First-principles data

Formula, Symmetry, Theory, Remark, Energy of formation [eV per atom]
orthorhombic TiTaSi4, Amm2, SevenNet-0 (machine-learned potential), -, -0.51
trigonal ZrWC, P3m1, DFT (LDA), doubtful: it includes the strain energy of another functional's geometry, -0.38